Calculated properties

HfZrO4 [P21], (001) surface, 5.3 Å film by PBEsol => electron affinity (EA) 1.0 eV
ZrHfSe₄, 2D sheet by HSE06 => electron affinity (EA) 4.9 eV